electron-impact production of S⁺ from gaseous MgS with neutral Mg and 2 free electrons in the final state
functional: ωB97M-V//ωB97X-D3(BJ)
remark: not checked against measurements
Eth (thermochemical, 0 K): 12.35 eV

CF2C(O)CC(CF3)O adsorbed on Cu(111)
functional: r2SCAN+rVV10//rev-vdW-DF2
remark: the same calculation in rev-vdW-DF2 missed its lab check
formation energy relative to H2O(g), CH4(g), HF(g) and H2(g): 11.11 eV

the gas-phase reaction Hf(CH3)2Cp2 → Hf(CH3)2Cp + Cp
functional: a collision-limit estimate on PBE0-D3(BJ) with Lindemann falloff
remark: not checked against measurements
log10 of an upper bound on the rate constant in s⁻¹ at 300 °C, in 100 Pa of N2: -16.6

IGZO (InGaZnO4) (space group P2/m), vanadium on the Ga site, cation-ordered structure, total magnetic moment 1 μB for q = +1 and 2 μB for q = 0
functional: DFT-r2SCAN
remark: one charge would lose its carrier to a band
mass-weighted displacement ΔQ between charge states +1 and 0: 3.05 amu^½ Å
max. atomic displacement, +1/0: 0.29 Å

bare W(110), reaction Hf(NMe2)4 → Hf(NMe2)3* + NMe2* (Hf(NMe2)4 = tetrakis(dimethylamido)hafnium) at a full inhibitor layer of iodoethane (bound by EtI → C2H4* + I* + ½ H2; 2.7 per nm²), less one molecule per cell,, 1.48 nm² cell, gas at 10 Pa
functional: transition-state theory on rev-vdW-DF2//r2SCAN+rVV10
remark: not checked against measurements; from a constrained structure, not a true saddle; the inhibitors move aside, over an unknown barrier; the reference layer relaxed to a lower form; with estimated vibrations
log10 of the rate constant from the adsorbed state in s⁻¹ at 250 °C: -0.4

gaseous P(iPr)Cl2⁻, doublet, anion of: dichloro(isopropyl)phosphine
functional: ωB97X-D3(BJ)
central atom–ligand distance d(P–C): 1.871 Å
distance from the P centre to the nearest ligand Cl atom: 2.325 Å
longest P–Cl distance from the central atom to a ligand: 2.429 Å
smallest angle subtended at phosphorus by its carbon and chlorine neighbours: 89 degrees
widest angle at phosphorus between P–C and P–Cl bonds: 92 degrees
Cl-P-Cl bond angle: 157 degrees

beta-silicon nitride, B–H complex (B_Si–H_i), M_tot = 0 μ_B at q = 0, M_tot = 1 μ_B at q = -1, metastable state at q = -1
functional: DD-r2SCAN
remark: it has rearranged away from the named sites; one charge is never the lowest (negative U); such values missed their lab check
Franck–Condon relaxation energy in charge state 0 after a vertical transition from charge state -1: 1.63 eV
Franck–Condon relaxation energy in charge state -1 after a vertical transition from charge state 0: 1.23 eV

amorphous SiO2 with a surface OH density of 4.1 nm⁻², band of the symmetric C-H stretch of CH3 bonded to C (3 modes per cell) at the reacting site before the step O-H* + O-Hf(NEtMe)3* → (O)2Hf(NEtMe)2* + HNEtMe (earlier: Hf(NEtMe)4 binds at O-H and loses NEtMe as HNEtMe), in-plane cell area of 1.5 nm²
functional: r2SCAN+rVV10
remark: such values missed their lab check in r2SCAN+rVV10; one small patch, and a learned potential made the glass
lowest harmonic frequency in the band: 2986 1/cm
position of the band's highest-lying mode in the harmonic approximation: 3020 1/cm
harmonic vibrational wavenumber for light polarised along the surface normal: 3017 1/cm
harmonic wavenumber for an electric field parallel to the surface: 3000 1/cm

free-standing (01-12)-cut membrane of corundum-structured Ga2O3 (R-3c) comprising 3 cationic layers, bare slab, Miller indices for a 5.0 × 5.0 × 13.4 Å cell
functional: one-shot HSE06 on r2SCAN+rVV10 orbitals and geometries
remark: not checked against measurements
specific surface energy (mean of both faces): 1.48 J/m^2
energy relative to the bulk β (C2/m) phase: 891.5 meV per cation
energy of the crystal that it was cut from relative to the bulk β (C2/m) phase: 72.4 meV per cation

isolated neutral Lu–Bi atom pair, energies in the center-of-mass system, collision at zero impact parameter, lowest state found
functional: scalar-relativistic ωB97M-V
remark: not checked against measurements
closest-approach distance at 300 eV: 1.029 Å
closest-approach distance at 1000 eV: 0.780 Å
closest-approach distance at 3000 eV: 0.589 Å

Zn2SnO4 (space group P4122), H on O's site, on the 8d site with 3 Zn + 1 Sn neighbours at a mean 2.04 Å
functional: DD-RSH-CAM
remark: a further charge may be stable; this method missed its lab check
most positive stable charge state: 1 e
lowest thermodynamically stable charge state: 0.00 e

gaseous BBrI, name: bromoiodoboron
functional: ωB97X-D3(BJ)
energy of zero-point vibrations: 0.093 eV

aqueous cleavage of the Si-Si bond of SiH2(OH)-SiH2BH3⁻ (a cluster model of boron-doped silicon) by OH⁻, plus 3 explicit H2O, etchant conc. 1 M, proceeding associatively
functional: r2SCAN-D4/SMD//B3LYP-D4
remark: this method missed its lab check; continuum solvation is poor at so high a charge
free energy of the pre-reaction complex with respect to the isolated reactants at 25 °C: -1.9 kJ mol⁻¹
relative Gibbs energy of TS1 (Si-O bond forming and H transfer, 25 °C, separated reactants taken as zero): 45.5 kJ mol⁻¹
G_rel of the 1st intermediate (adduct, T = 25 °C, referenced to separated reactants): 38.8 kJ mol⁻¹
G(TS2) − G(separated reactants) for the Si–Si bond-breaking step at 25 °C: 92.0 kJ mol⁻¹
ΔG(IM2) relative to isolated reactants (bond cleaved, new group on central atom, T = 25 °C): 59.6 kJ mol⁻¹
ΔG‡ for H transfer via TS3 measured from the separated reactants at 25 °C: 54.8 kJ mol⁻¹

Si(111) with a full layer of H, one on each top Si atom, etch step (*Si)SiF3 + F(g) → *Si• + SiF4(g) (F• breaking the last Si-Si back bond; once the site has reacted with 2 HF), surface area of 1.15 nm² per cell
functional: r2SCAN+rVV10
zero-point correction to ΔEr, non-interacting reactants to non-interacting products: 0.05 eV

reaction Ru(acac)2(CO)2* → Ru(CH3C(O)CHC(CH2)O)(acac)(CO)2* + H* on Ru(0001) precovered with 1.9 acac per nm², 1.59 nm² cell, acac: acetylacetonate
functional: r2SCAN+rVV10//rev-vdW-DF2
remark: the same calculation in rev-vdW-DF2 missed its lab check on clean surfaces' barriers; any barrier to entering the layer is left out
apparent activation barrier, referenced to the gas-phase reactant: -3.03 eV

gas-phase dissociative ionization e⁻ + BCl2(NHtBu) → BCl(NHtBu) + Cl⁺ + 2 e⁻
functional: ωB97M-V//ωB97X-D3(BJ)
remark: not checked against measurements
Eth (thermochemical, 0 K): 18.20 eV